First-principles data

1. amorphous Ta2O5 with 4.7 OH per 100 Å² of surface, reaction AcOH* → AcOH at a full inhibitor layer of acetic acid (bound by AcOH + OH* → C2H3O2* + H2O; 3.9 per nm²), 1.27 nm² of surface per supercell: r2SCAN+rVV10 (remark: an unconfirmed saddle; one patch of a glass that a learned potential made; the saddle may be that of another motion; the slab has a lower form) Bader charge of the reacting Ta atom at the transition state 3.00 e, Bader charge of the reacting O atom at the transition state -1.25 e